Computed values

formula, space group, system, method, remark, top optical phonon [cm⁻¹]
tetragonal Co2AlGe, P4/mmm, lattice fixed to that of Co2AlSi, SevenNet-0 (machine-learned potential), without LO-TO splitting, 335
tetragonal HfTi3C2N2, P4/mmm, -, SevenNet-0 (machine-learned potential), without LO-TO splitting, 639